First-principles data

With r²SCAN, we obtain for Cs2U2O7 in C2/m a density ρ of 6.48 g/cm³ and a cohesive energy E_c of 5.96 eV atom⁻¹.
With r²SCAN, we obtain for CsCoCl3 in P63/mmc a formation energy per atom of -1.6 eV atom⁻¹.
With r²SCAN+U, we obtain for Fe2O3 in Cmc21 an E_FM − E_min (minimum over collinear and non-collinear orders) of 334 meV per magnetic atom.
Calculations on BeCO3 in No. 39 with r²SCAN0 yield a calculated minimum direct energy gap of 9.38 eV, a density ρ of 2.26 g/cm³ and an E_compound − E_competing phases of 11 meV/atom.